Calculated properties

- ScMg4 (space group I4/mmm): DFT-r2SCAN real part of the relative permittivity at 633 nm -16, imaginary part of the relative permittivity at 633 nm 23
- Pt5SbSc (space group P4/mmm, No. 123): DFT-r2SCAN real part of the relative permittivity at 633 nm 7.2, imaginary part of the relative permittivity at 633 nm 44
- CuSe4V2 (space group Fd-3m, No. 227): DFT-r2SCAN real part of the relative permittivity at 633 nm 5.9, imaginary part of the relative permittivity at 633 nm 5.5
- Zn4Al (space group I4/m): DFT-r2SCAN real part of the relative permittivity at 633 nm -31, imaginary part of the relative permittivity at 633 nm 4.4
- MnCo2InC (space group P4/mmm): DFT-r2SCAN real part of the relative permittivity at 633 nm 6.6, imaginary part of the relative permittivity at 633 nm 18
- ZrFeCoSn (space group F-43m): DFT-r2SCAN real part of the relative permittivity at 633 nm 9.8, imaginary part of the relative permittivity at 633 nm 15
- Pd3Zn2Zr (space group P-3m1, No. 164): DFT-r2SCAN real part of the relative permittivity at 633 nm -1.9, imaginary part of the relative permittivity at 633 nm 10
- Ru2ScTi (space group P4/mmm, No. 123): DFT-r2SCAN real part of the relative permittivity at 633 nm 12, imaginary part of the relative permittivity at 633 nm 30
- RhZr2 (space group I4/mmm, No. 139): DFT-r2SCAN real part of the relative permittivity at 633 nm 0.09, imaginary part of the relative permittivity at 633 nm 29
- Au4Si2Sr (space group Cmmm, No. 65): DFT-r2SCAN real part of the relative permittivity at 633 nm -0.25, imaginary part of the relative permittivity at 633 nm 15
- LaRh2Zr (space group P4/mmm, No. 123): DFT-r2SCAN real part of the relative permittivity at 633 nm -2.9, imaginary part of the relative permittivity at 633 nm 18
- WPt12Zn3 (space group P4/mmm): DFT-r2SCAN real part of the relative permittivity at 633 nm -9.8, imaginary part of the relative permittivity at 633 nm 33
- AuBaGe2SiSr (space group Fmmm, No. 69): DFT-r2SCAN real part of the relative permittivity at 633 nm 7.5, imaginary part of the relative permittivity at 633 nm 17
- CuGa3Nd (space group I4mm, No. 107): DFT-r2SCAN real part of the relative permittivity at 633 nm 0.90, imaginary part of the relative permittivity at 633 nm 32
- Mn2Pd3In (space group Cmmm): DFT-r2SCAN real part of the relative permittivity at 633 nm 3.0, imaginary part of the relative permittivity at 633 nm 24
- BaIn2Rh (space group Cmcm, No. 63): DFT-r2SCAN real part of the relative permittivity at 633 nm -3.0, imaginary part of the relative permittivity at 633 nm 14
- ordered RuGa0.2Al0.8 (space group P4/mmm, No. 123): DFT-r2SCAN real part of the relative permittivity at 633 nm -3.7, imaginary part of the relative permittivity at 633 nm 2.9
- Au14InZn (space group P4/mmm, No. 123): DFT-r2SCAN real part of the relative permittivity at 633 nm -13, imaginary part of the relative permittivity at 633 nm 3.3
- Ti4GaAl5 (space group P4/m): DFT-r2SCAN real part of the relative permittivity at 633 nm 1.2, imaginary part of the relative permittivity at 633 nm 20
- BCTa4 (space group P2/m, No. 10): DFT-r2SCAN real part of the relative permittivity at 633 nm 7.0, imaginary part of the relative permittivity at 633 nm 20
- NiRhY3 (space group P21/m, No. 11): DFT-r2SCAN real part of the relative permittivity at 633 nm -0.29, imaginary part of the relative permittivity at 633 nm 20
- Ag4PdPt4 (space group I4/mmm, No. 139): DFT-r2SCAN real part of the relative permittivity at 633 nm -9.0, imaginary part of the relative permittivity at 633 nm 19
- Ca4CuRh (space group C2/c, No. 15): DFT-r2SCAN real part of the relative permittivity at 633 nm -7.1, imaginary part of the relative permittivity at 633 nm 9.6
- AuLaPtY (space group Amm2, No. 38): DFT-r2SCAN real part of the relative permittivity at 633 nm -2.7, imaginary part of the relative permittivity at 633 nm 9.8